First-principles data

According to SCAN+rVV10, GaNbO4 [I-4m2] has a harmonic average of the effective mass of holes over crystal directions of 1.267 m0.
At the mTASK level, MgZn7S4O4 [Cm] shows a harmonic average of the effective mass of holes over crystal directions of 0.664 m0.
According to DFT-HSE06, Cl3 Na2 Tl1 [Immm] (remark: doubtful) has a harmonic average of the effective mass of holes over crystal directions of 0.779 m0.
At the TM level, F1 O4 Ta1 Zr1 [P222₁] (remark: doubtful) shows a harmonic average of the effective mass of holes over crystal directions of 1.902 m0.
According to DFT-PBEsol, As8 Ge1 Mg4 Sn3 [P1] has a harmonic average of the effective mass of holes over crystal directions of 0.172 m0, a polycrystalline shear modulus in the Voigt-Reuss-Hill approximation of 21.50 GPa, a Young's modulus E in the Hill approximation of 56.65 GPa, an isotropic Poisson ratio (VRH) of 0.318 and an isotropic aggregate V_P of 4.296 km/s.
According to r²SCAN+D3(BJ), Br6 F3 La2 Y1 [C2/m] has a harmonic average of the effective mass of holes over crystal directions of 1.680 m0 and a highest Γ-point phonon frequency of the simulation cell of 462.7 cm⁻¹.
According to TASK, Rb1 Sc1 Te2 [R3̄m] has a harmonic average of the effective mass of holes over crystal directions of 0.365 m0.
According to DFT-PBEsol, S3 Se1 Te3 Y4 [C2] (remark: doubtful) has a harmonic average of the effective mass of holes over crystal directions of 0.534 m0.
According to DFT-PBEsol, Al1 As1 O4 [Cmmm] has a harmonic average of the effective mass of holes over crystal directions of 1.236 m0, a polycrystalline shear modulus in the Voigt-Reuss-Hill approximation of 147.6 GPa, a Young's modulus E in the Hill approximation of 363.6 GPa, an isotropic Poisson ratio (VRH) of 0.231, an isotropic aggregate V_P of 9.137 km/s and a transverse sound velocity v_t of the polycrystalline aggregate of 5.402 km/s.
At the DFT (LDA) level, As4 Be1 Mg1 Si2 [I4̄] shows a harmonic average of the effective mass of holes over crystal directions of 0.252 m0.
According to DFT-r2SCAN, Rb2MgI3Cl [Immm] (remark: doubtful) has a harmonic average of the effective mass of holes over crystal directions of 1.852 m0.
According to DFT-PBEsol, AlIn3P2AsSb [P1] has a harmonic average of the effective mass of holes over crystal directions of 0.111 m0, a polycrystalline shear modulus in the Voigt-Reuss-Hill approximation of 29.91 GPa, a Young's modulus E in the Hill approximation of 77.07 GPa, a highest Γ-point phonon frequency of the simulation cell of 403.9 cm⁻¹, a mixing enthalpy with respect to I4̄ In₄P₂AsSb and I4̄ Al₄P₂AsSb of 1.863 meV/atom and an isotropic Poisson ratio (VRH) of 0.288.
According to TASK, Al3 As4 In2 P1 [I4̄m2] has a harmonic average of the effective mass of holes over crystal directions of 0.267 m0.
According to DFT (LDA), Cd1 O2 Rb2 [Ibam] (remark: doubtful) has a harmonic average of the effective mass of holes over crystal directions of 2.345 m0.
According to DFT-r2SCAN, Br4 In1 K2 Na1 [P2/m] (remark: doubtful) has a harmonic average of the effective mass of holes over crystal directions of 1.224 m0.
At the r²SCAN+D3(BJ) level, SnSi2P3 [P1] shows a harmonic average of the effective mass of holes over crystal directions of 0.367 m0, a highest Γ-point phonon frequency of the simulation cell of 519.2 cm⁻¹ and a mixing enthalpy with respect to R3m SiP and R3m SnP of 22.12 meV/atom.